Simulation summary

Within r2SCAN+rVV10, RbKBi(BO₃)(CO₃) (space group R3̄m) is found to have a conduction-band density of states effective mass of 1.31 m_e, a DOS effective mass m_d* for holes of 3.18 m_e, a minimum interband spacing to the next-higher band over near-edge electron states of 0.33 eV, a smallest principal value of the conduction-band effective mass tensor of 0.53 m_e, a maximum directional electron effective mass of 0.98 m_e and an energy of the lowest opposite-spin conduction state above the conduction band minimum of 0.00 eV.
Within r²SCAN, HfSbN (space group R3̄m) is found to have a formation energy from the elements of -1.10 eV atom⁻¹.
LiAl2SiB3O10 (space group P-1) (no spin) was studied in r²SCAN, where its ρ equals 3.57 g/cc and its atomization energy per atom equals 6.33 eV atom⁻¹.
Within r²SCAN, the (110) surface of AgZn2AlO4 (space group Pmn21) is found to have an ionisation energy of 5.99 eV.
CaNi (space group Cmcm) was studied in r²SCAN, where its net spin moment equals 0.00 μB/atom.
Within r2SCAN, against HSE06's band edges, C replacing N in orthorhombic LiMgN is found to have a donor ionization energy ΔE_D from the conduction band edge of 2.64 eV, an acceptor ionisation energy (E_A − E_V) of 1.72 eV, an ionization energy of the deepest defect level, measured from the nearer band edge of 1.72 eV, an acceptor PL peak energy of 1.16 eV and a classical barrier for nonradiative carrier capture of 0.56 eV.
Cs₅LaBi₄Te₁₀ (space group C2/m) was studied in r2SCAN+rVV10, where its average volume per atom equals 41.0 A^3/atom.
TiNbN₂ (space group P4/nmm) was studied in r²SCAN, where its weighted surface energy of the Wulff shape equals 1.22 J/m^2, its largest {hkl} Wulff area fraction equals 58 %, its flatness of the equilibrium crystal habit equals 1.25, its crystal elongation from the Wulff construction equals 1, its ECS sphericity equals 0.81 and its formation energy of a 5 nm nanoparticle equals -1.409 eV atom⁻¹.
YB₃O₆ (space group P6₃/mmc) was studied in r²SCAN, where its ρ equals 2.30 g/cc, its E_hull (compound itself excluded from the hull) equals 92 meV per atom and its atomization energy per atom equals 6.85 eV atom⁻¹.
KYZrO₄ (space group Pmc2₁) was studied in HSE, where its calculated smallest direct gap equals 5.50 eV.
A (113)-oriented surface of Ba₁₂Zn₁₁PdZr₂S₂₈ (space group Fmm2) was studied in r²SCAN (remark: perhaps lowered by a distortion), where its γ_surf equals 0.58 J/m^2.
Within r2SCAN+rVV10, SiB6CP6 (space group R3m) is found to have a formation energy from the elements of -0.42 eV atom⁻¹.
Cu₁₁Mg₄Sn₄SbPo₄Te₁₆ (space group I4̄2m) was studied in r2SCAN+rVV10, where its formation energy from the elements equals -0.25 eV atom⁻¹.
A (031)-oriented surface of Ni₃Ga₂Si₄ (space group Immm) (spin-unpolarized) was studied in r²SCAN, where its work function Φ equals 4.80 eV.
Within HSE, NbSb₂O₅Cl (space group P1̄) is found to have a calculated bandgap energy of 2.88 eV.
Measurements on Cu2Se (cubic, Fm-3m) find a density of 6.749 g/cm³ (303 K). Measurements on Cu2Se (phase not stated) find a cohesive energy of 3.34 eV per atom (heats of formation). Cu₂Se (space group P4₃2₁2) was studied in r²SCAN, where its ρ equals 6.98 g/cc, its E_hull (compound itself excluded from the hull) equals 64 meV per atom and its atomization energy per atom equals 3.53 eV atom⁻¹.
Within r²SCAN, LiAlC (space group F-43m) is found to have an average volume per atom of 9.8 A^3/atom.
Sr₇CuTa₄V₄O₂₄ (space group P1) was studied in r2SCAN+U, where its net spin moment equals 0.17 μB/atom.
YHgInS₄ (space group Imma) was studied in DD-r2SCANH with spin-orbit coupling, where its offset of the lowest direct gap above the band gap computed with DD-r²SCANH equals 0.00 eV.
ordered Mg₀.₂₅Cd₀.₇₅O (space group R3̄m) was studied in r²SCAN, where its bulk elastic modulus equals 151 GPa.
ordered Mg₀.₂₅Cd₀.₂₅Zn₀.₅S (space group I4̄) was studied in r2SCAN+rVV10, where its ρ equals 3.83 g/cc, its E_hull (compound itself excluded from the hull) equals 24 meV per atom and its atomization energy per atom equals 3.44 eV atom⁻¹.
Within r²SCAN, Fr₂Si₄O₉ (space group P6₃/m) is found to have a shear modulus μ of 76 GPa and a Young's modulus of elasticity of 182 GPa.
Sr₁₀Sb₂Te₇ (space group Cmcm) was studied in r2SCAN+rVV10, where its ρ equals 4.59 g/cc, its E_hull (compound itself excluded from the hull) equals 57 meV per atom and its atomization energy per atom equals 4.03 eV atom⁻¹.
Within r²SCAN, a (130)-oriented surface of Li₆TlSn₈Br₂₄ (space group C2) is found to have a γ_surf of 0.11 J/m^2.